First-principles data

Task: estimate the r2SCAN+rVV10 result for a neutral aluminum monovacancy (VAl) (14-fold site) in MnCu3Al4 in P4/mmm, tetragonal (32-atom supercell, referenced to the pure elements) (remark: doubtful: it includes the strain energy of another functional's geometry).
Answer: formation energy 1.67 eV

Task: estimate the HSE result for a neutral indium monovacancy (VIn) in SrInBi2 in P4/mmm, tetragonal (32-atom supercell, referenced to the pure elements) (remark: doubtful: it includes the strain energy of another functional's geometry).
Answer: formation energy 0.24 eV

Q: What does HSE give for a neutral yttrium monovacancy (VY) in YSc2ZrSb2 in I4mm, tetragonal (30-atom supercell, referenced to the pure elements) (remark: doubtful: it includes the strain energy of another functional's geometry)?
A: The formation energy is 3.27 eV.

Q: What does GGA-PBEsol give for a neutral magnesium monovacancy (VMg) in MgTiPdIn in P4mm, tetragonal (32-atom supercell, referenced to the pure elements)?
A: The formation energy is 1.35 eV.

Q: What does GGA-PBEsol give for neutral antisite indium on the aluminum sublattice (InAl) (site 2 of 3) in In2Ga3Al3Sb8 in P1, triclinic (32-atom supercell, referenced to the pure elements)?
A: The formation energy is 0.17 eV.

Q: What does GGA-PBEsol give for a neutral Rh vacancy in LiRhGa2 in Fm-3m (64-atom cell, from the pure elements)?
A: The formation energy is 1.77 eV.

Q: What does HSE give for a neutral magnesium self-interstitial (Mg(i)) in BaMgGe in P213, cubic (24-atom supercell, referenced to the pure elements) (remark: doubtful: it includes the strain energy of another functional's geometry)?
A: The formation energy is 2.26 eV.

Q: What does HSE give for neutral interstitial hydrogen (H(i)) in SnGe4Si9 in R3m, rhombohedral (42-atom supercell, referenced to the pure elements) (remark: doubtful: it includes the strain energy of another functional's geometry)?
A: The formation energy is 1.61 eV.

Task: estimate the r²SCAN result for a neutral Zr-on-W antisite in ZrV4W in F-43m (24-atom cell, from the pure elements).
Answer: formation energy 0.62 eV

Task: estimate the LDA result for neutral antisite zinc on the antimony sublattice (ZnSb) in Zn3SbI3 in Pm, monoclinic (28-atom supercell, referenced to the pure elements) (remark: doubtful: it includes the strain energy of another functional's geometry).
Answer: formation energy 2.34 eV

Task: estimate the HSE result for a neutral carbon monovacancy (v(C)) in MgV4GaC2 in P-6m2, hexagonal (32-atom supercell, referenced to the pure elements) (remark: doubtful: it includes the strain energy of another functional's geometry).
Answer: formation energy 3.20 eV

Q: What does r²SCAN give for a neutral Nb-on-W antisite in TiNbWN3 in P3m1 (24-atom cell, from the pure elements)?
A: The formation energy is -2.03 eV.